Computed values

PET-OMat-S+D3(BJ) (machine-learned potential) predicts that Ti4Ni4In2SbP (space group I-4) has a formation energy of -0.5 eV/atom.

DFT-LDA gives Ca3 Ga2 Sb4 (space group No. 15) (remark: doubtful: it includes the strain energy of another functional's geometry) a formation energy of -0.7 eV/atom.

revTPSS gives Pt7In (space group Fm-3m) a formation energy of -0.2 eV/atom.

BLYP+SOC gives Ba1 Cl4 Fr2 (space group No. 139) a formation energy of -2.3 eV/atom.

DFT-LDA gives B2 In1 Sc6 Sn1 (space group No. 225) a formation energy of -0.5 eV/atom.

PET-OMAD-S (machine-learned potential) predicts that B1 In4 Sb5 (space group No. 44) has a formation energy of 0.1 eV/atom.

DFT (r2SCAN) gives Co1 Ga2 Ni1 (space group No. 123) a formation energy of -0.3 eV/atom.

BEEF-vdW gives As3 Hg2 Sb1 Sn2 (space group No. 5) a formation energy of 0.1 eV/atom.